When orthorhombic cesium beryllium bromide Cs2BeBr4 (space group Pnma, #62) is calculated with r2SCAN+rVV10, the average volume per atom is 34.5 A^3/atom.
We ran DFT-r2SCAN on monoclinic ordered Mg0.5Cd0.5GeO3 (space group C2/c, #15) and found that its ΔH_f is -1.97 eV per atom.
We ran DFT-r2SCAN on tetragonal Ca2NiIr3Ga4 intermetallic (space group P-4m2, #115) (remark: metallic, and in good metals electrons carry most of the heat) and found that its Pugh ratio (K/G) is 3.72, its compressional wave velocity is 4.25 km s⁻¹, its shear-wave speed c_s is 1.89 km s⁻¹, its mean sound velocity v_m is 2.13 km s⁻¹, its Θ_D is 243 K and its minimum lattice contribution to the thermal conductivity is 0.66 W/m-K.
When orthorhombic Ca2ZnSn intermetallic (space group Amm2, #38) is calculated with DFT-r2SCAN, the optical reflectivity R at 450 nm is 41 %, the optical reflectivity R at 550 nm is 38 %, the optical reflectivity R at 633 nm is 48 % and the optical reflectivity R at 650 nm is 51 %.
We ran DFT-r2SCAN on ErMgInS4 (space group Imma) and found that its shortest In–S bond length is 2.48 angstrom, its shortest Mg–S bond length is 2.61 angstrom and its shortest Er–S bond length is 2.69 angstrom.
When cubic Rh4InBi12 intermetallic (space group Im-3, #204) is calculated with r2SCAN+rVV10, the mean net atomic charge of Rh from Bader analysis is -0.57 e, the mean net atomic charge of In from Bader analysis is 0.34 e and the mean net atomic charge of Bi from Bader analysis is 0.16 e.
When hexagonal KTi3Bi5 intermetallic (space group P6/mmm, #191) is calculated with r2SCAN+rVV10, the imaginary part of the dielectric constant due to interband transitions at 3 eV is 10 and the imaginary part of the dielectric constant due to interband transitions at 5 eV is 8.8.
We ran DFT-r2SCAN on orthorhombic SrCa2Zn2 intermetallic (space group Cmmm, #65) and found that its free-carrier plasma frequency is 4.25 eV, its v_F,rms is 5.27 ×10⁵ m/s, its ρλ is 15.5 ×10⁻¹⁶ Ω m², its minimum unscreened plasma frequency is 2.88 eV, its max. plasma freq. is 5.23 eV and its ρ_0λ along the best axis is 10.7 ×10⁻¹⁶ Ω m².